[HSE] TlNbO4 (P2/c): average Tl-site bond length (6 nearest neighbors) = 2.258 Å